Calculated properties

Calculations on a (110)-oriented cubic mercuric fluoride surface (thickness t = 15.7 Å) with DFT-r2SCAN yield an ionization energy of 7.62 eV.

With r2SCAN+D3(BJ), we obtain for the (010) surface of Sc2TiO5 (Cmcm) (10.2 Å film) an ionization energy of 7.12 eV.

Calculations on a (110)-oriented MgZnS2 surface (I-42d) (thickness t = 9.8 Å) with DFT-PBEsol yield an ionization energy of 6.23 eV.

With DFT-PBEsol, we obtain for the (11-20) surface of La2FeSnO6 (R-3) (5.8 Å film) (remark: not the ground state) an ionization energy of 4.46 eV.

With WC, we obtain for the (100) surface of ZnP2 (Pna21) (13.8 Å film) an ionization energy of 4.97 eV.

Calculations on a (100)-oriented K2CdSnS4 surface (C2) (thickness t = 14.2 Å) with DFT-PBEsol yield an ionization energy of 5.75 eV.

Calculations on a two-dimensional crystal of Hf2S3Se with HSE03 yield an ionization energy of 6.60 eV.

Calculations on a (10-10)-oriented Ga2AlAs3 surface (P31m) (thickness t = 6.0 Å) with DFT-PBEsol yield an ionization energy of 5.37 eV.